* clean a-Al₂O₃, reaction Al(OCH3)2* + CH3OH(g) → Al(OCH3)3* + H* (on O) at a top Al atom (originally bonded to 3 O), surface area of 1.11 nm² per cell: r2SCAN+rVV10 (remark: not checked against measurements; one patch of a glass that a learned potential made) ligand-uptake reaction energy -0.93 eV
* HfF4(100) with one added HfF4 unit, reaction Hf(CH3)* + F* + Al(CH3)3(g) → Hf(CH3)2* + AlF(CH3)2(g) at the added Hf atom (originally bonded to 6 F), 1.52 nm² cell: r2SCAN+rVV10 (remark: not checked against measurements) ligand-uptake reaction energy 0.29 eV